First-principles data

Calculations on GaIn5P5As (P3m1, trigonal) with DFT (r2SCAN) yield an atomic volume of 25.3 Å³/atom. When unstrained CaS (oldhamite, Fm-3m) is measured, the density is 2.59 g/cm³ (calculated from X-ray cell). Calculations on CaS (P6_3/mmc, hexagonal) (+1% uniaxial strain parallel to [11-20]) with DFT (r2SCAN) yield a lattice constant c of 6.900 Å, a density of 2.535 g/cm^3, a mean nearest-neighbour distance of 2.866 Å, a shortest S–neighbor distance in the first coordination shell of 2.866 Å, a maximum distance from S to its first-shell neighbors of 2.875 Å and an average strain perpendicular to the loading direction of -0.224 %. Calculations on MgCsN3O6 (R3, rhombohedral) with DFT (r2SCAN) (remark: doubtful) yield a conduction-band effective mass of 4.15 m_0. With vdW-DF-cx, we obtain for Pt2NbS2Se4 (P3m1, trigonal) an average DOS within approximately ±0.2 eV of the Fermi level of 0.382 states/eV per atom. With PET-MAD-S 1.6+D3(BJ) (machine-learned potential), we obtain for BaPBiO6 (P312) an atomic volume of 14.5 Å³/atom. Calculations on Mg2GeSiN4 (I-4, tetragonal) with DFT (LDA) yield a conduction-band effective mass of 0.56 m_0. With DFT (PBEsol), we obtain for Al2Te4Se (I4/m, tetragonal) a conduction-band effective mass of 0.38 m_0. With DFT (r2SCAN), we obtain for Zn3Sr2BaO6 (C2, monoclinic) (under 6 GPa) a static k value of 11.9. With DFT (r2SCAN), we obtain for MgZn3S3Te (P3m1) a conduction-band effective mass of 0.20 m_0. With DFT (PBEsol), we obtain for SnInNaF6 (P312, trigonal) a static k value of 9.4. Experiment gives unstrained SrGa2O4 (P21/c) a static permittivity of 9.2 (ceramic, microwave frequency, sintered at 1275 C). Calculations on SrGa2O4 (C2) (on the lattice of SrAl2O4) with DFT (PBEsol) yield a static k value of 11.2. Calculations on CuZr2Mg (P4mm, tetragonal) with PET-MAD-S 1.6 (machine-learned potential) yield a frequency of the lowest Γ-point optical mode (negative values denote imaginary frequencies) of 115.9 cm⁻¹. Calculations on Sr4BaN2Se2 (C2/m, monoclinic) with DFT (r2SCAN) yield an atomic volume of 27.4 Å³/atom. With DFT (PBEsol), we obtain for C15 Cr2Nb (Fd-3m, cubic) (uniaxially strained by +2.4% along [110], zero transverse strain) a frequency of the lowest Γ-point optical mode (negative values denote imaginary frequencies) of 183.5 cm⁻¹. With DFT (PBEsol), we obtain for Ge5SSeTe3 (Cm) (+1% biaxial strain in the (001) plane) a strain energy E_s of 1.099 meV atom⁻¹ and a ⟨σ_∥⟩ (tension positive) of 0.726 GPa. With DFT (r2SCAN), we obtain for Fr2CsK3Cl6 (C2/m) (remark: without LO-TO splitting) an ω_max(Γ) of 145 cm⁻¹.